First-principles data

Calculations on GdGa<sub>3</sub>O<sub>6</sub> (R3) with AM05+U+SOC (remark: doubtful: it includes the strain energy of another functional's geometry) yield an enthalpy of mixing ΔH<sub>mix</sub> from the R-3c end members Ga<sub>2</sub>O<sub>3</sub> and Gd<sub>2</sub>O<sub>3</sub> of 48.87 meV atom⁻¹.